First-principles data

When the S_Si–Cᵢ complex in diamond cubic silicon (charge +1, spin 1/2, about Cs symmetry, nucleus: Si with 1 C at 1.89 Å and 3 Si at 2.35 to 2.43 Å, 1.89 Å from the atom with the most spin) is calculated with DD-PBE0 on HSE06 geometries (remark: the isotropic part lacks core polarization), the Si-29 contact hyperfine constant is 18.8 MHz and the A_dip(²⁹Si) (A∥ = A_iso + 2A_dip) is 0.99 MHz.
When the reaction N-H* + Ru(EtCp)2 → N-Ru(EtCp)* + EtCpH (Ru(EtCp)2 = bis(ethylcyclopentadienyl)ruthenium) at a full inhibitor layer of 1,2,4-triazole (bound by triazole + NH2* → C2H2N3* + NH3; 3.4 per nm²) on a-Si₃N₄ with 4.3 NH₂/nm² and 4.3 NH/nm² (1.16 nm² slab cell, gas phase at 10 Pa) is calculated with transition-state theory on r²SCAN+rVV10 (remark: not checked against measurements; its edge-sharing tetrahedra may be unusually reactive; one patch of a glass that a learned potential made; the slab has a lower form; with estimated vibrations), the log10 of the rate coefficient for desorption of the gaseous product in s⁻¹ at 250 °C is 10.6 and the log10 of the reaction probability at 250 °C is -27.7.
When an O atom (neighbours Zn at 1.92 Å (which has 4 O), Zn at 1.95 Å (4 O), In at 2.15 Å (6 O); 2.3 Å from the defect) at an O vacancy (charge +2; the missing O was bonded to 2 In, 1 Ga and 1 Zn; nearest metals In at 1.9 Å, Zn at 2.0 Å, Ga at 2.4 Å, In at 2.6 Å and Zn at 3.2 Å) in amorphous indium gallium zinc oxide with an atomic ratio of In:Ga:Zn = 1:1:4 is calculated with HSE06 on r²SCAN geometries (remark: such values missed their lab check; a learned potential made the glass), the NQCC C_Q for ¹⁷O is 5.39 MHz and the quadrupolar asymmetry is 0.77.
We ran PBEsol on r²SCAN+rVV10 geometries on a shorted capacitor of tetragonal (P4mm) KNbO3 (001) between Al(001) electrodes (16 cation planes thick, ending in NbO2 below and KO above, fcc Al strained to fit the film, abrupt single-domain model, at the bottom electrode) (remark: the same calculation in r2SCAN+rVV10 missed its lab check; an electrode reconstructed; sensitive to the k-mesh; carriers spilled into the film in r2SCAN+rVV10, so barriers and fields reflect a pinned band edge, not the interface; includes any change in the interface's bonding) and found that its change in the interfacial barrier E_C − E_F on ferroelectric switching (P away from minus toward the electrode) is 0.00 eV.
We ran DFT (r2SCAN) on a Ga atom (with a share of the trapped electrons; neighbours O at 1.82, 1.83 and 1.91 Å; nearest metal Ga at 2.48 Å; 3.33 Å from the defect) at an O vacancy holding one H (charge -1; as H on metal; the missing O was bonded to 1 In, 1 Ga and 1 Zn; nearest metals Zn at 1.9 Å, In at 2.2 Å, Ga at 2.4 Å, Ga at 3.0 Å and Ga at 3.4 Å) in amorphous indium gallium zinc oxide with an atomic ratio of In:Ga:Zn = 2:1:1 (remark: a learned potential made the glass; metals trap two of the electrons, and in HSE06 such forms are almost never as stable as charge +1; includes a lasting rearrangement of the glass) and found that its defect-induced increase in the s-electron population of the atom's sphere is 0.07.
When the aqueous cleavage of the Si-H bond of SiH-H on an edge of a ten-atom cage cut from silicon and capped with H, as on a (100) face (a cluster model of silicon) by HF (3 further explicit waters, etchant at 1 mol/L, associative path) is calculated with LC-ωPBE-D3(BJ)/SMD//B3LYP-D4 (remark: this method missed its lab check), the ΔG of the reactant complex vs. separated reactants (25 °C) is 26.1 kJ/mol, the relative Gibbs energy of the intermediate adduct (25 °C, separated reactants taken as zero) is 85.7 kJ/mol, the free energy of the second transition state (Si–H bond breaking and hydrogen transfer) with respect to the isolated reactants at 25 °C is 80.6 kJ/mol and the ΔG of the product complex vs. separated reactants (25 °C) is -20.0 kJ/mol.
When the point defect Cd_C in diamond (carbon) ([defect] = 1×10²⁰ cm⁻³, q = -2, ignoring scattering from mobile carriers) is calculated with PBEsol (partly with r²SCAN force constants) + T-matrix and Boltzmann transport (remark: the same calculation in r2SCAN missed its lab check on dopants that give free carriers; from a small supercell, whose images affect the defect strongly), the κ_L reduction at 300 K is 80 % and the additional thermal resistivity at 300 K is 1.7 m K/kW.
We ran CCSD(T)//PBE0-D3(BJ) on the gas-phase reaction cyclo[C(CH3)(SiCl3)CHCHCHCH] → cyclo[C(SiCl3)CHCHCHCH] + CH3 (remark: not checked against measurements) and found that its reaction enthalpy at 298 K is 300.1 kJ/mol.
When Me-amd adsorbed on Ru(0001) (Me-amd: N,N'-dimethylacetamidinate) is calculated with rev-vdW-DF2, the shortest N-Ru distance (adsorbate N, surface Ru) is 2.08 Å, the longest C-N bond length in the adsorbate is 1.47 Å and the d(C–C) in the adsorbate is 1.50 Å.
We ran r²SCAN+rVV10 on a 4-layer stack of MoS2 in AbA BcB CbC BaB stacking (sites lettered from the bottom, anions in capitals) and found that its a (constrained to the monolayer lattice constant a_ML) is 3.171 Å.
When gaseous TiCl4(PMe3) (name: tetrachloro(trimethylphosphine)titanium) is calculated with B2GP-PLYP-D3(BJ)//ωB97X-D3(BJ) (remark: not checked against measurements), the IE_v is 9.09 eV, the adiabatic ionisation potential (AIP) is 8.25 eV, the E(neutral) − E(anion) with both at the neutral equilibrium geometry is 1.82 eV, the adiabatic electron affinity (EA_a) is 2.31 eV and the anion VDE is 2.64 eV.
We ran ωB97M-V//ωB97X-D3(BJ) on the gas-phase dissociation Cu(OH)(dmap)⁻ (rearranged) → Cu(dmap) + OH⁻ (dmap: 1-dimethylamino-2-propoxo) (remark: not checked against measurements; the double hybrid and the other functionals disagree) and found that its dissociation energy D_0 is 3.36 eV.